Calculated properties

* MgZnSe2 (space group P4/mmm, tetragonal), As_{Se} center (next to 4 Mg and 2 Zn), 1 in 16: PBE a 3.853 Å, c-axis lattice parameter 5.436 Å, average distance from the dopant site to its 6 nearest neighbors 2.706 Å, ΔV/V (per-atom volumes) 0.054 %
* Cs2LiCl3 (space group Cmcm), (110) surface, 4.2 Å film: PBE ionization energy 5.88 eV
* Ta2W3C2N3 (space group P3m1, trigonal), H_{N} center (site 1 of 3), 16.7% H: WC density of states within about 0.4 eV of the Fermi energy 0.208 states/eV per atom
* InGaSb2 (space group P3m1, trigonal), (11-20) surface, 6.8 Å film: vdW-DF-cx ionization energy 4.83 eV
* Ga5AlPAs5 (space group Pm, monoclinic), As_{Ga} (q = 0) center (site 5 of 5), 24-atom cell, from the pure elements: PBE+D3(BJ) (remark: doubtful: it includes the strain energy of another functional's geometry) formation enthalpy 1.92 eV
* Li2CaGeO4 (space group I-42m), (100) surface, 7.7 Å film: MACE-MPA-0 (machine-learned potential) surface energy σ 1.03 J/m2
* rhombohedral BiFeO3 (space group R3c, rhombohedral): LDA (remark: not the ground state; doubtful) density of states within about 0.4 eV of the Fermi energy 0.551 states/eV per atom, spin polarisation in the vicinity of the Fermi level -42.27 %
* Ta2Nb2C3 (space group R3m), Mo substituting for Nb (3-fold site), 1 in 8: WC density of states within about 0.4 eV of the Fermi energy 0.396 states/eV per atom
* FePd (space group R-3m, rhombohedral), (11-20) surface, 6.8 Å film: PBE (remark: doubtful) spin polarisation in the vicinity of the Fermi level -62.54 %
* MgZnO2 (space group R-3m, rhombohedral): PBE a 3.037 Å, c-axis lattice parameter 29.72 Å
* HfC (space group P6_3/mmc, hexagonal), (0001) surface, 4.6 Å film: PBE average nearest-neighbor distance 2.157 Å, z_max − z_min of the slab's atomic positions 2.183 Å, shortest interatomic distance d_min 2.157 Å
* NiIn2 (space group I4/mcm, tetragonal), (101) surface, 10.5 Å film: PBE electron work function 4.16 eV
* Pt3Au (space group C2/c, monoclinic), (001) surface, 9.1 Å film: PBE density of states within about 0.2 eV of the Fermi energy 1.315 states/eV per atom
* SnSi7C8 (space group Pm, monoclinic), V_{Si} (q = 0) center (site 7 of 7), 32-atom cell: r²SCAN calculated largest energy gap near the Fermi level 0.561 eV, calculated ε(lowest unoccupied) − ε(highest occupied) 0.209 eV
* Hf3ZrS6Se2 (space group Cm, monoclinic), Br_{S} center (site 5 of 6), 1 in 12: PBE+D3(BJ) a 24.39 Å, b-axis lattice constant 3.634 Å, c-axis lattice parameter 6.284 Å, average distance from the dopant site to its 3 nearest neighbors 2.767 Å, ΔV/V (per-atom volumes) 0.370 %
* claudetite I (As2O3): PBE+D3 (remark: doubtful: it includes the strain energy of another functional's geometry) heat of formation -1.22 eV atom⁻¹; vs experiment: formation enthalpy -654.8 kJ/mol, or -1.357 eV/atom (claudetite (monoclinic))
* BaCaW2O8 (space group I-4, tetragonal): HSE06@PBE calculated largest energy gap near the Fermi level 6.006 eV, calculated ε(lowest unoccupied) − ε(highest occupied) 6.006 eV
* Ge2N2O (space group Cmc21), (110) surface, 9.8 Å film: LDA (remark: doubtful: it includes the strain energy of another functional's geometry) surface energy σ 1.51 J/m2
* SnC (space group P6_3mc, hexagonal): PBE (remark: doubtful: it includes the strain energy of another functional's geometry) heat of formation 0.76 eV atom⁻¹
* SnGe4 (space group Cm, monoclinic), Sb_{Sn} center (site 2 of 2), 1 in 6: PBEsol substitutional energy 0.55 eV
* Fe2P-type Pd2Si, (10-10) surface, 22.2 Å film: LDA density of states within about 0.2 eV of the Fermi energy 0.210 states/eV per atom
* orthorhombic PtSi, Si_{Pt} (q = 0) center, 32-atom cell, Pt-rich: PBE formation enthalpy 4.36 eV
* MgCd2Zn3O6 (space group Cm): PBEsol effective mass of electrons 0.11 mₑ
* Ga2SbAs (space group P4mm, tetragonal): PBE+D3(BJ) heat of formation 0.00 eV atom⁻¹
* IrInBi (space group F-43m), (110) surface, 9.1 Å film: LDA electron work function 4.59 eV
* MnIrBr6 (space group C2/c, monoclinic): LDA (remark: doubtful: it includes the strain energy of another functional's geometry) heat of formation -0.72 eV atom⁻¹
* NbMoN2 (space group P-6m2), (11-20) surface, 7.2 Å film: r²SCAN surface energy σ 2.37 J/m2
* Li3Mg3Ag2 (space group Amm2, orthorhombic), Cd_{Li} center (site 1 of 2), 1 in 12: PBE (remark: doubtful: it includes the strain energy of another functional's geometry) substitutional energy -0.13 eV
* HfZrTiN3 (space group P3m1, trigonal), V_{Ti} (q = 0) center, 24-atom cell: PBE density of states within about 0.4 eV of the Fermi energy 0.292 states/eV per atom
* RhSi (space group P2_1/c, monoclinic), (010) surface, 9.2 Å film: PBEsol density of states within about 0.2 eV of the Fermi energy 0.300 states/eV per atom
* YSc2N3 (space group Immm), (001) surface, 9.8 Å film: PBE (remark: doubtful: the gap is so narrow that the bands may be crossed or inverted) calculated smallest direct gap 0.297 eV
* In6Se3Te2S (space group Cm, monoclinic): PBE+D3(BJ) mean layer spacing 8.466 Å